At the PET-OMAD-S+D3(BJ) (machine-learned potential) level, a 2D form of P-copper tungsten sulfide (layer count 4) shows a cleavage energy of 0.6 J m-2.

At the vdW-DF-C09 level, a 2D form of SiV2MoO10 [P-4] (layer count 2) shows a cleavage energy of 0.8 J m-2.

According to PBE+D3(BJ), a sheet of InGaTe2 [P63mc] (2 layers) has a cleavage energy of 0.3 J m-2.

According to DFT (LDA), a 2D form of 2H-WSSe (layer count 2) has a cleavage energy of 0.2 J m-2.

At the PBE+D3(BJ) level, a 2D form of Ta2Se5 [Pmmn] (1L) shows a cleavage energy of 0.3 J m-2.

At the PBE+D3(BJ) level, a sheet of SnMoSSe3 [Cm] (2 layers) shows a cleavage energy of 0.5 J m-2.

According to vdW-DF2, a sheet of Sn3SiGeC3 [P3m1] (2 layers) (remark: doubtful: it includes the strain energy of another functional's geometry) has a cleavage energy of 0.3 J m-2.

At the PET-MAD-S 1.6+D3(BJ) (machine-learned potential) level, a 2D form of MgAu2SiS4 [Pmn21] (layer count 2) shows a cleavage energy of 0.4 J m-2.